First-principles data

Task: estimate the r²SCAN, from the optical spectrum result for TaWAs4 (space group Cm).
Answer: plasma energy of the free electrons 3.08 eV

Q: What does r²SCAN+rVV10, from the optical spectrum give for LuCI (space group C2/m, monoclinic)?
A: The plasma energy of the free electrons is 3.16 eV.